Calculated properties

According to r2SCAN, AsPdTb (Pnma, orthorhombic) (remark: 4f moments left out) has a net moment of 0.00 μB per atom.
At the r2SCAN+rVV10 level, Mo2Se3Te (P3m1, trigonal) shows a net moment of 0.00 μB per atom.
According to r2SCAN, Pr3Si2 (P4/mbm, tetragonal) (remark: 4f moments left out; the magnetic order is undecided) has a net moment of 0.15 μB per atom.
At the r2SCAN level, Be2Ta3 (P4/mbm, tetragonal) shows a net moment of 0.00 μB per atom.
According to r2SCAN, η-Cu2OTi4 (remark: the magnetic order is undecided) has a net moment of 0.32 μB per atom.
At the HSE06 level, luzonite-type Ga3InP4 (P-43m, cubic) shows a net moment of 0.00 μB per atom.
According to r2SCANh, BiIn15O48Sc16 (R3, rhombohedral) has a net moment of 0.00 μB per atom.
According to r2SCAN+rVV10, Cd5TeSe4 (P3m1) has a net moment of 0.00 μB per atom.
At the r2SCAN level, Li2CuGe2 (R-3m) shows a net moment of 0.00 μB per atom.
At the HSEsol level, As32GeMg8Si16Zn7 (I-4, tetragonal) shows a net moment of 0.00 μB per atom.
At the r2SCAN level, NbO16Sn11Sr4 (P1, triclinic) shows a net moment of 0.00 μB per atom.
According to HSE06, CaPtO3 (Cmcm) has a net moment of 0.00 μB per atom.
According to r2SCAN, Mn7Ru3 (P21, monoclinic) has a net moment of 0.29 μB per atom.
At the r2SCAN+D4 level, 1T-niobium(IV) telluride (remark: the magnetic order is undecided) shows a net moment of 0.00 μB per atom.
According to HSE06, CaS4Y2 (Pnma, orthorhombic) has a net moment of 0.00 μB per atom.
According to optB86b-vdW, ilmenite silver metaantimonate has a net moment of 0.00 μB per atom.